Within optB86b-vdW, the Ru-Cu-Al compound Ru3CuAl2 (P4/mmm) is found to have an atomic volume of 13.2 Å³ per atom. titanium hafnium copper germanide (TiHfCu2Ge4) (P4mm) was studied in r2SCAN-L (remark: doubtful: it includes the strain energy of another functional's geometry), where its E_form equals -0.32 eV per atom. SrCaMg4Ga2Sn2 (Amm2) was studied in DFT (LDA) (remark: doubtful: it includes the strain energy of another functional's geometry), where its E_form equals -0.43 eV per atom. Within DFT-HSE06, EuMg6In2 (P4/mmm) (remark: doubtful) is found to have a mean density of states in a window of roughly ±0.2 eV centred on EF of 0.346 states/eV per atom and a spin polarization near EF of -1.45 %. Within rVV10, W2O2I7Br (P1) is found to have an E_form of -1.01 eV per atom. Within DFT-PBEsol, MgSnPAs (Cc) is found to have an atomic volume of 26.1 Å³ per atom. the Mo-Ru-Ni compound MoRu2Ni (P4/mmm) was studied in PBEsol+SOC, where its mean density of states in a window of roughly ±0.2 eV centred on EF equals 0.703 states/eV per atom. La2IrRh (Fm-3m) was studied in HSEsol+SOC, where its mean density of states in a window of roughly ±0.2 eV centred on EF equals 0.384 states/eV per atom.